Crystal, Space group, Theory, Remark, Energy relative to the composition-weighted average of Zr2S and Hf2S in their P-3m1 forms [meV per atom]
Hf3Zr5S4, Cm, r2SCAN+SOC, doubtful: it includes the strain energy of another functional's geometry, 3.144